{"formula": "graftonite iron(II) phosphate", "xc": "r2SCAN+U", "remark": "without LO-TO splitting", "highest optical phonon frequency at Γ [1/cm]": 1147}
{"formula": "monoclinic NaVF4", "sg": "#14", "case": "absolute temperature 300 K", "xc": "r2SCAN+U", "phononic part of the thermal conductivity [W/m-K]": 1.9, "isotopically pure lattice thermal conductivity [W/m-K]": 1.9, "lattice thermal conductivity of a polycrystal with 100 nm grains [W/m-K]": 1.8, "lattice thermal diffusivity (D_lat) [mm²/s]": 0.72, "ρc_v [MJ/(m³ K)]": 2.72, "anharmonic phonon line width in % of frequency (heat-capacity-weighted average)": 4.6}
{"formula": "orthorhombic Y4Ti2Nb2O15", "sg": "#44", "xc": "hybrid DFT (HSE06)", "optical dielectric constant": 4.99, "refractive index n": 2.23, "optical birefringence": 0.063, "R (below E_g)": 0.146, "α_el [Å³ per formula unit]": 36.2}
{"formula": "rhombohedral barium orthoarsenate (Ba3(AsO4)2)", "sg": "#166", "xc": "DFT (r2SCAN)", "avg. on-site spring constant k of Ba [N/m]": 94, "avg. on-site spring constant k of As [N/m]": 789, "avg. on-site spring constant k of O [N/m]": 229}
{"formula": "orthorhombic ZnNi4O5", "sg": "#71", "xc": "r2SCAN+U and HSE06", "wavenumber of the most intense infrared band [1/cm]": 360, "highest infrared intensity among the vibrational modes [km/mol]": 1871, "total IR intensity [km/mol]": 5717, "highest LO frequency of the IR-active modes [1/cm]": 588}
{"formula": "Ca3SiO4Br2", "sg": "P-1", "xc": "DFT (r2SCAN)", "α_e": 3.13, "polaronic binding energy of a conduction electron [meV]": 117, "electron effective mass including polaronic renormalisation [mₑ]": 0.78, "average ħω_LO [meV]": 36}
{"formula": "Al2Se2S", "sg": "Imm2", "xc": "DFT (r2SCAN)", "refractive index for light polarized along the a axis": 2.279, "refractive index for polarisation parallel to the b-axis": 2.252, "n (E ∥ c)": 2.232}
{"formula": "YAuOSe", "sg": "P4/nmm", "xc": "DFT (r2SCAN)", "heat of formation [eV per atom]": -2.01}
{"formula": "Ir3Si4", "sg": "Pnma", "case": "at 300 K", "xc": "DFT (r2SCAN)", "100 × F_cubic/F_harmonic at classical thermal displacements": 14, "four-phonon percentage of the total scattering rate of heat-carrying phonons": 4, "off-diagonal contribution to lattice thermal conductivity in percent": 3}
{"formula": "monoclinic BaMo2O3(PO4)(P2O7)", "sg": "#9", "xc": "r2SCAN+U", "remark": "without LO-TO splitting", "highest optical phonon frequency at Γ [1/cm]": 1204}
{"formula": "Sc3RhS6", "sg": "R-3", "xc": "hybrid DFT (HSE06)", "optical dielectric constant": 8.87, "refractive index n": 2.98, "optical birefringence": 0.181, "R (below E_g)": 0.247, "α_el [Å³ per formula unit]": 34.2}
{"formula": "Sr4Ti3O10", "sg": "I4/mmm", "case": "electrons", "xc": "r2SCAN + SOC", "thermopower at 900 K for a doping level of 1e+18 cm⁻³ [uV/K]": -648, "thermopower at 900 K for a doping level of 1e+19 cm⁻³ [uV/K]": -450, "thermopower at 900 K for a doping level of 1e+20 cm⁻³ [uV/K]": -254, "thermopower at 900 K for a doping level of 1e+21 cm⁻³ [uV/K]": -98}
{"formula": "hexagonal Tb3WO6(BO3)", "sg": "#173", "xc": "DFT (r2SCAN)", "wavenumber of the most intense infrared band [1/cm]": 1341, "highest infrared intensity among the vibrational modes [km/mol]": 2370, "total IR intensity [km/mol]": 12812, "highest LO frequency of the IR-active modes [1/cm]": 1379}
{"formula": "orthorhombic Cu2NiO3", "sg": "#59", "case": "absolute temperature 600 K", "xc": "r2SCAN+U", "heat-carrier mean free path (median) [nm]": 37, "median phonon group velocity (heat-carrying modes) [km/s]": 2.9, "median phonon lifetime (heat-carrying modes) [ps]": 13}
{"formula": "Ca2P2Se6", "sg": "P21/c", "xc": "DFT (r2SCAN)", "1D u_rms(Ca) at 298 K [Å]": 0.134, "1D u_rms(P) at 298 K [Å]": 0.099, "1D u_rms(Se) at 298 K [Å]": 0.118}
{"formula": "tetragonal CoAsO4", "sg": "#109", "xc": "r2SCAN+U", "low-frequency dielectric constant": 13.7}